Calculated properties

ClF3 on clean Ni(111), coverage 1.20 per nm², reacted: split into Cl (on Ni) and 3 × F (on Ni), 3 Cl-F bonds opened by vdW-DF2 => shortest bond from adsorbate Cl to surface Ni 2.37 Å